We ran PBEsol on a (101)-oriented surface of MgY8S4 (No. 87) (3.7 Å film) and found that its near-Fermi-level density of states (DOS, window half-width ≈ 0.2 eV) is 1.484 states/eV per atom. We ran BEEF-vdW on the (100) surface of TaNb2Ru5 (Pbam) (13.5 Å film) and found that its near-Fermi-level density of states (DOS, window half-width ≈ 0.2 eV) is 0.723 states/eV per atom.